Crystal  System  Method  Proportion of the band due to the named motion [%]
Q³ α-cristobalite SiO2(101) surface (4.9 SiOH nm⁻²)  band of the rock of CH3 bonded to Si (the highest in wavenumber of 3 such; 3 modes per cell) at the reacting site before the step O-SiMe3* + [AlMe2(OiPr)]2 → O-Al2Me3(OiPr)2* + SiMe4 (earlier: SiMe3(NMe2) binds at O-H and loses NMe2 as HNMe2), 1.6 nm² cell  r2SCAN+rVV10  68